DFT results

Formula	Space group	System	Method	Remark	Highest zone-center phonon frequency [cm-1]
rhombohedral CrNaSe2	R-3m	+4.5% shear deformation between [0001] and [1-100]	PBEsol	without LO-TO splitting	267